Computed values

When the splitting of surface-bound C6H6 into surface-bound cyclo[CCHCHCHCHCH] and one H adatom on the (10-11) face of ruthenium is calculated with optB88-vdW//rev-vdW-DF2 (remark: not checked against measurements), the reaction energy for separately adsorbed reactants and products is -0.01 eV.
We ran r2SCAN+rVV10//rev-vdW-DF2 on the reaction AlH3* → AlH2* + H* on Rh(111) (remark: this method puts whole depositions too far uphill; a bond is so stretched that an adsorbate may be little more than its pieces; the slab's lower magnetic state isn't used) and found that its reaction energy for separately adsorbed reactants and products is -0.04 eV.